DFT results

Crystal  Space group  System  Functional  Remark  Substitutional energy [eV]
InGa₄As₄Sb  Imm2, No. 44  selenium-on-antimony substitution, 1/5 substitution  PBEsol  doubtful  -0.61
stannite Cu₂ZnSiTe₄  I4̄2m, No. 121  arsenic-on-zinc substitution, 1/4 substitution  r²SCAN+rVV10  -  2.47
Mg₂CdZnS₄  I4̄2m, No. 121  copper-on-cadmium substitution, 1/4 substitution  r²SCAN+D3(BJ)-ATM  -  1.87
Ag5In  R32  Mg substituting for In, 1 in 4  SevenNet-l3i5 (machine-learned potential)  -  -0.45
HfSi₂C₃  P3m1, No. 156  boron-on-silicon substitution (site 3 of 4), 1/16 substitution  HSE06  doubtful: it includes the strain energy of another functional's geometry  3.75
IrCoCu₂Al₆  P3m1, No. 156  manganese-on-iridium substitution, 1/4 substitution  PBEsol  -  2.31
Mo2SeTe3  P2/m  I substituting for Se, 1 in 4  r²SCAN+rVV10  -  1.32
Ti₂GaN  P6₃/mmc, No. 194  silver-on-titanium substitution, 1/16 substitution  r²SCAN+SOC  -  3.49
MoNiAl₁₀  R3̄, No. 148  manganese-on-nickel substitution, 1/4 substitution  vdW-DF  doubtful: it includes the strain energy of another functional's geometry  -0.43
Sb₂SSeTe  -  tin-on-antimony substitution (site 4 of 6) in a sheet, 1/18 substitution  SCAN+rVV10  doubtful: it includes the strain energy of another functional's geometry  0.27
Sr₂CaPt₇Si₂  C2/m, No. 12  barium-on-strontium substitution, 1/6 substitution  HSE06  -  0.30
Pd2AsTe  P21/c  Sb substituting for As, 1 in 8  r²SCAN+SOC  doubtful: it includes the strain energy of another functional's geometry  -0.15
Ru₂Pt₃  R3̄m, No. 166  gold-on-platinum substitution (next to 12 Pt), 1/21 substitution  PET-OMAD-S (machine-learned potential)  -  0.33
Pb₄Sn₃Se₂Te₅  Cm, No. 8  sodium-on-lead substitution (site 4 of 4), 1/12 substitution  vdW-DF3-opt1  -  -0.61
Zn₂MnPN₄  Fmm2, No. 42  aluminum-on-zinc substitution, 1/8 substitution  r²SCAN+rVV10  -  -2.84
In2Ga4Te5Se  -  As substituting for Te (site 3 of 5) in a sheet, 1 in 15  LDA  doubtful: it includes the strain energy of another functional's geometry  1.27
Ca₂Pt₄GaSi₃  C222, No. 21  indium-on-silicon substitution (5-fold site), 1/9 substitution  PBEsol  doubtful  0.93
D019 Ti3Sn  P63/mmc  Ga substituting for Sn, 1 in 6  vdW-DF2  -  -0.25
RbCrCl3  C2/c  Bi substituting for Cr (site 2 of 2), 1 in 8  PBEsol  not the ground state  1.10
orthorhombic copper germanium selenide  -  sulfur-on-selenium substitution (next to 3 Cu and 1 Ge), 1/15 substitution  r2SCAN  -  -0.28
ZrSiO4  I41/amd  Cr substituting for Si, 1 in 8  HSE06  -  3.77
Hf₂Ni₉Al  P4/mmm, No. 123  iron-on-nickel substitution (site 3 of 4), 1/36 substitution  r2SCAN  -  0.97
RuAl₂  I4/mmm, No. 139  mercury-on-aluminum substitution, 1/18 substitution  r²SCAN+rVV10  doubtful: it includes the strain energy of another functional's geometry  2.46
SnSi₄  Cm, No. 8  germanium-on-silicon substitution (site 2 of 5), 1/24 substitution  vdW-DF3-opt2  doubtful: it includes the strain energy of another functional's geometry  0.03